* ZnIn2SiAs4 (I-4): r2SCAN meta-GGA theoretical E_g (direct) 0.71 eV